r²SCAN predicts that SmVO4 [I41/amd] has a nearest neighbours (V–O) of 1.71 Å and a nearest neighbours (Sm–O) of 2.37 Å.

r²SCAN predicts that Ru3Ta [I4/mmm, tetragonal] has a resistivity rise at 300 K of 0.36 % per K, a resistivity at 77 K of 3.4 μΩ cm, a resistivity of 8nm wire along best of three axes at 300 K of 28 μΩ cm, a current weighted mean free path at 300 K of 4.1 nm, a Drude lifetime at 300 K of 6.2 fs and an electronic thermal conductivity by Wiedemann Franz at 300 K of 34 W/(m K).